Simulation summary

[r2SCAN+rVV10//rev-vdW-DF2] H abstraction from CH3OH* forming CH3O* and H* on Rh(111) functionalized with 1.9 acac per nm², 1.57 nm² cell, acac: acetylacetonate (remark: the same calculation in rev-vdW-DF2 missed its lab check on clean surfaces' barriers; the barrier may be too high, as the path starts above the reactants' lowest state; the slab's lower magnetic state isn't used): intrinsic activation energy of the surface step, from the adsorbed reactant = 1.15 eV, reverse E_a relative to isolated adsorbed products = 1.01 eV
[RPBE//rev-vdW-DF2] *CH3CH2OH → *CH2CH2OH + *H on CH2CHCHCH2*-precovered Mo(110), 1.8 CH2CHCHCH2* nm⁻², 1.12 nm² surface supercell (remark: the layer has a lower arrangement that the search missed): intrinsic activation energy of the surface step, from the adsorbed reactant = 1.04 eV, reverse E_a relative to isolated adsorbed products = 1.09 eV, TS energy shift, covered minus clean surface, gas-referenced = 0.30 eV